First-principles data

ordered Hf₀.₅Zr₀.₅NbN₂ [P1̄], oxygen-for-nitrogen substitution (O_N) (next to 1 Hf, 3 Nb and 2 Zr), 1 in 16 | r2SCAN meta-GGA | ΔE_sub: -1.33 eV
ordered In₀.₅Al₀.₅P₀.₅Sb₀.₅ [P222₁], arsenic-for-antimony substitution (As_Sb), 12.5% As | HSE06 hybrid DFT | computed largest spacing between adjacent energy levels near the Fermi level: 1.000 eV | computed occupied-unoccupied gap: 1.000 eV
Pd4Ag3, (101) film, about 8 Å thick ({771} on the underlying cubic axes), with Mg for the outermost Ag | DFT (PBEsol) | E_vac − EF: 4.34 eV
CdNa₂SiSe₄ [I4̄2m] | HSE06 hybrid DFT | lattice parameter a: 7.596 Å | length of lattice vector c: 6.704 Å | calculated density: 4.313 g/cc | mean distance to the closest neighbouring atom: 2.553 Å | smallest interatomic separation: 2.291 Å
Co₃MoTi₄ [P4/mmm] | EAM (force field) | Voigt–Reuss–Hill shear modulus: 47.73 GPa | polycrystalline Young's modulus (Hill): 128.2 GPa | single-crystal elastic constant C11: 162.6 GPa | single-crystal elastic constant C12: 122.3 GPa | single-crystal elastic constant C13: 123.2 GPa | single-crystal elastic constant C33: 158.7 GPa
AuPtTi(110) slab [I4mm], 9.4 Å film | r2SCAN meta-GGA | E_vac − EF: 4.74 eV
AlCuPt₂ [P4/mmm], zinc-for-aluminum substitution (Zn_Al), 1 in 8 | r2SCAN+SOC (remark: doubtful: it includes the strain energy of another functional's geometry) | ΔE_sub: 1.13 eV
AlLaGe₂ [P3̄m1] | DFT-LDA | enthalpy of formation: -0.57 eV/atom
AlWNbC [P3̄m1], neutral aluminum antisite on the niobium site (Al_Nb), 32-atom cell | optB88-vdW | mean density of states in a window of roughly ±0.4 eV centred on EF: 0.421 states/eV per atom
MnMg₂I₆ [P3̄1m] | PBEsol+SOC | magnetic moment per atom: 0.55 μ_B/atom
AlTaY [P4/nmm], neutral tantalum antisite on the aluminum site (Ta_Al), 24-atom cell | HSE06 hybrid DFT | mean density of states in a window of roughly ±0.4 eV centred on EF: 0.667 states/eV per atom
Sc₂MgGeO₆ [R3], yttrium-for-scandium substitution (Y_Sc) (site 1 of 2), 1 in 14 | HSE06 hybrid DFT | ΔE_sub: 0.42 eV
Be2ZnTe3 [Cc], (010) surface, 18.3 Å film | MACE-MPA-0 (machine-learned potential) | surface energy: 0.29 J m-2
Pd₃RhAs₈ [R3̄], indium-for-palladium substitution (In_Pd), 1 in 6 | DFT (PBEsol) | mean density of states in a window of roughly ±0.4 eV centred on EF: 0.339 states/eV per atom
V₅BGe₃ [P6₃/mcm], lead-for-germanium substitution (Pb_Ge), 16.7% Pb | MGGAC | mean density of states in a window of roughly ±0.4 eV centred on EF: 0.717 states/eV per atom
Ga₂PdPtLa(100) slab [P4/nmm], 4.3 Å film | HSE12s (remark: doubtful: it includes the strain energy of another functional's geometry) | surface energy: 1.17 J m-2